Computed values

| formula | case | theory | remark | result |
|---|---|---|---|---|
| HfCp2Cl2 adsorbed on bare TiN(100) | coverage 0.86 per nm², intact | r²SCAN+rVV10 | the program warned about an electronic state | adsorption-induced deformation energy of the surface 0.15 eV; distortion energy of the adsorbate, E_dist,ads 0.15 eV; interaction energy of the deformed adsorbate and surface -1.56 eV; nonlocal dispersion component of E_ads -0.64 eV |
| SiCl2/Mo3Si(110) (Si-terminated) | - | detailed balance with unit sticking on rev-vdW-DF2 | this method missed its lab check on binding energies | log₁₀ of the desorption rate coefficient in s⁻¹ at 200 °C -7.2; log₁₀ of the desorption rate coefficient in s⁻¹ at 300 °C -3.0; log₁₀ of the desorption rate coefficient in s⁻¹ at 400 °C -0.1 |